LAK on r2SCAN geometries run on a-InGaZnO4 obtained at a quenching rate of 3 K ps⁻¹, Zn atom (bonded to 4 O at 1.96 to 2.05 Å), defect-free, quenched sample 4 (remark: such values missed their lab check; a learned potential made the glass) finished: ⁶⁷Zn quadrupolar coupling constant C_Q = -22.6 MHz